DFT results

triclinic C₁₅H₂₁N₂P in P-1
functional: r2SCAN+rVV10
number of 2p electrons per carbon atom in filled states: 3.0
centroid of the occupied C 2p PDOS (E_VBM = 0): -5.12 eV
number of 1s electrons per hydrogen atom in filled states: 0.6
centroid of the occupied H 1s PDOS (E_VBM = 0): -6.05 eV
number of 3p electrons per phosphorus atom in filled states: 1.8
centroid of the occupied P 3p PDOS (E_VBM = 0): -5.64 eV

hexagonal LaPtSb in P6₃mc
functional: r2SCAN+rVV10
number of 5s electrons per antimony atom in filled states: 1.5
occupied Sb 5s band centre relative to EF: -10.23 eV
number of 5p electrons per antimony atom in filled states: 3.6
occupied Sb 5p band centre relative to EF: -3.40 eV

monoclinic K₂CmF₇ in C2/c
functional: DFT (r2SCAN)
number of 3p electrons per potassium atom in filled states: 6.0
centroid of the occupied K 3p PDOS (E_VBM = 0): -9.30 eV
Cm 6d orbital occupancy per atom: 1.2
center of gravity of occupied Cm 6d states relative to the valence band edge Ev: -2.80 eV
Cm 5f orbital occupancy per atom: 6.5
center of gravity of occupied Cm 5f states relative to the valence band edge Ev: -1.90 eV

tetragonal Nb₂Fe₅SiB₂ in P4/mbm
functional: DFT (r2SCAN)
number of 2p electrons per boron atom in filled states: 2.7
occupied B 2p band centre relative to EF: -4.38 eV

tetragonal ScGa₂Sn in P4/mmm
functional: DFT (r2SCAN)
number of 3d electrons per scandium atom in filled states: 2.0
occupied Sc 3d band centre relative to EF: -2.29 eV
number of 4s electrons per gallium atom in filled states: 1.3
occupied Ga 4s band centre relative to EF: -5.97 eV
number of 4p electrons per gallium atom in filled states: 2.1
occupied Ga 4p band centre relative to EF: -3.84 eV

monoclinic LaMnF₇ in P2₁/c
functional: r2SCAN+U
number of 5d electrons per lanthanum atom in filled states: 0.8
centroid of the occupied La 5d PDOS (E_VBM = 0): -2.19 eV
number of 4f electrons per lanthanum atom in filled states: 0.2
centroid of the occupied La 4f PDOS (E_VBM = 0): -1.37 eV
number of 3d electrons per manganese atom in filled states: 4.5
centroid of the occupied Mn 3d PDOS (E_VBM = 0): -3.32 eV

tetragonal Ta₂Co₂Rh in P4/mbm
functional: DFT (r2SCAN)
number of 5d electrons per tantalum atom in filled states: 4.0
occupied Ta 5d band centre relative to EF: -2.88 eV
number of 3d electrons per cobalt atom in filled states: 7.9
occupied Co 3d band centre relative to EF: -2.17 eV
number of 4d electrons per rhodium atom in filled states: 8.2
occupied Rh 4d band centre relative to EF: -2.56 eV

tetragonal BaAg₃In₄ in P4/mmm
functional: DFT (r2SCAN)
number of 5p electrons per barium atom in filled states: 6.0
occupied Ba 5p band centre relative to EF: -13.86 eV
number of 4d electrons per silver atom in filled states: 9.8
occupied Ag 4d band centre relative to EF: -5.13 eV
number of 5s electrons per indium atom in filled states: 1.3
occupied In 5s band centre relative to EF: -5.24 eV